Computed values

Within r2SCAN+rVV10, a surface O atom (bonded to H and Si, and to Zn of the adsorbate; 0.1 Å below the adsorbate-free surface's top heavy atom) beside reacted ZnEt2 (split into C2H5Zn (on Ge and O) and C2H5 (on Si)) on Si0.5Ge0.5(100), with OH on each dimer's Si and H on its Ge, on alternate sides of the row (coverage 0.82 per nm²) (remark: one random arrangement of the alloy; other products may be lower) is found to have an O–H bond length of 0.97 Å, an O–Si bond length of 1.71 Å and an O–Zn bond length to the adsorbate of 2.22 Å.
A surface O atom (bonded to H and La, and to Ta of the adsorbate; donating an H bond to O; 0.3 Å above the adsorbate-free surface's top heavy atom) beside the adsorbed product of the step O-Ta(NMe2)4* + H2O → O-Ta(NMe2)3(OH)* + HNMe2 (earlier: Ta(NMe2)5 binds at O-H and loses NMe2 as HNMe2) on La2O3(0001) (hexagonal, hydroxylated, 10.0 OH/nm²) (adsorbate coverage of 0.83 per nm²) was studied in r2SCAN+rVV10 (remark: one of several forms of this termination; the surface is metastable, as it has a lower form; the product may have lower forms), where its O–H bond length equals 0.97 Å, its O–La bond length equals 2.49 Å, its O–Ta bond length to the adsorbate equals 2.11 Å and its H···A contact length of the donated hydrogen bond (A = O) equals 2.09 Å.